Computed values

Within r2SCAN, RhIrAl₂ in Fm3̄m is found to have a nearest neighbours (Ir–Al) of 2.59 Å and a nearest neighbours (Rh–Al) of 2.59 Å. RbCo2F6 in C2/m was studied in r2SCAN+U, where its nearest neighbours (Co–F) equals 1.97 Å and its nearest neighbours (Rb–F) equals 2.81 Å. Within r2SCAN, LaCoRu₂B₂ in Cmmm is found to have a nearest neighbours (Co–B) of 2.10 Å, a nearest neighbours (Ru–B) of 2.21 Å and a nearest neighbours (La–La) of 3.01 Å. HgMoCl₆ in P1̄ was studied in r2SCAN+U+rVV10, where its nearest neighbours (Mo–Cl) equals 2.35 Å and its nearest neighbours (Hg–Cl) equals 2.45 Å. Within r2SCAN+rVV10, BaAg₂GeTe₄ in I222 is found to have a nearest neighbours (Ge–Te) of 2.59 Å, a nearest neighbours (Ag–Te) of 2.73 Å and a nearest neighbours (Ba–Te) of 3.59 Å. Within r2SCAN, W3Ni3C in Fd-3m is found to have a nearest neighbours (W–C) of 2.16 Å and a nearest neighbours (Ni–Ni) of 2.39 Å. La2Ni3Al9 in C2/c was studied in r2SCAN, where its nearest neighbours (Ni–Al) equals 2.54 Å and its nearest neighbours (La–Al) equals 3.01 Å. CaAsO₃ in Cmcm was studied in r2SCAN, where its nearest neighbours (As–O) equals 1.73 Å and its nearest neighbours (Ca–O) equals 2.38 Å. Within r2SCAN, SrPdAgGa₂ in P4/nmm is found to have a nearest neighbours (Pd–Ga) of 2.51 Å, a nearest neighbours (Ag–Ga) of 2.66 Å and a nearest neighbours (Sr–Ag) of 3.36 Å. Li₂SrCu₂P₂ in R3̄m was studied in r2SCAN, where its nearest neighbours (Cu–P) equals 2.34 Å, its nearest neighbours (Li–Cu) equals 2.57 Å and its nearest neighbours (Sr–P) equals 3.16 Å. Within r2SCAN, CuIrTaO₆ in P4₂nm is found to have a nearest neighbours (Ir–O) of 1.91 Å, a nearest neighbours (Cu–O) of 1.96 Å and a nearest neighbours (Ta–O) of 1.97 Å. Ba4AgBi3O12 in Im-3m was studied in r2SCAN, where its nearest neighbours (Bi–O) equals 2.05 Å, its nearest neighbours (Ag–O) equals 2.24 Å and its nearest neighbours (Ba–O) equals 3.04 Å.